Q: What does MACE-MPA-0 (machine-learned potential) give for a neutral Pt vacancy (11-fold site) in Pt5AlSn (space group P4/mmm) (28-atom cell, from the pure elements)?
A: The E$_{f}$ is 1.16 eV.

Task: estimate the DFT (r2SCAN) result for neutral interstitial H in tetragonal ScHfPt$_{6}$ (space group P4/mmm) (32-site supercell, all Δμ = 0 relative to the elemental phases) (remark: doubtful: it includes the strain energy of another functional's geometry).
Answer: E$_{f}$ 0.61 eV

Q: What does OFR2 give for a neutral Mn vacancy defect in tetragonal Fr$_{2}$MnCl$_{4}$ (space group I4/mmm) (28-site supercell, all Δμ = 0 relative to the elemental phases) (remark: doubtful: it includes the strain energy of another functional's geometry)?
A: The E$_{f}$ is 2.26 eV.

Task: estimate the DFT-PBEsol result for a neutral Se vacancy in PtSeTe (space group C2/m) (36-atom cell, from the pure elements).
Answer: E$_{f}$ 1.99 eV

Task: estimate the PET-OMat-S (machine-learned potential) result for a neutral Se vacancy defect in tetragonal Ba$_{2}$TaS$_{2}$Se$_{2}$ (space group I4/mmm) (35-site supercell, all Δμ = 0 relative to the elemental phases).
Answer: E$_{f}$ 2.70 eV

Task: estimate the WC result for a neutral Sb vacancy defect in tetragonal GaGe$_{2}$Sb (space group I$\bar{4}$2d) (32-site supercell, all Δμ = 0 relative to the elemental phases) (remark: doubtful: it includes the strain energy of another functional's geometry).
Answer: E$_{f}$ 2.81 eV

Task: estimate the r2SCAN-L result for neutral interstitial Li in monoclinic Ge$_{4}$Si$_{3}$ (space group Cm) (42-atom cell, Ge-rich growth conditions) (remark: doubtful: it includes the strain energy of another functional's geometry).
Answer: E$_{f}$ 0.52 eV

Q: What does rVV10 give for a neutral N vacancy defect (site 1 of 2) in hexagonal BN (space group P$\bar{6}$m2) (48-atom cell, B-rich growth conditions)?
A: The E$_{f}$ is 5.11 eV.